First-principles data

r²SCAN+U+rVV10 run on WTiO5 (P4/n) finished: D_calc = 5.72 g/cm^3, decomposition energy ΔEd (compound minus competing phases) = 102 meV per atom